According to LAK, Zr8Fe3Ni (P422) (remark: doubtful: it includes the strain energy of another functional's geometry) has a Zr2Ni–Zr2Fe mixing energy (I4/mcm endmembers as reference) of -5.077 meV/atom.